DFT results

| compound | system | theory | remark | net Bader charge of the reacting Cu atom at the TS [e] | net Bader charge of the reacting S atom at the TS [e] | net Bader charge of the reacting O atom at the TS [e] |
|---|---|---|---|---|---|---|
| bare Cu(111) | reaction CH3O3S* → CH3O2S* + O* at a full inhibitor layer of methanesulfonic acid (bound by MeSO3H → CH3SO3* + ½ H2; 5.4 per nm²), 1.48 nm² cell | r2SCAN+rVV10 | other bonds change too | 0.25 | 2.40 | -0.94 |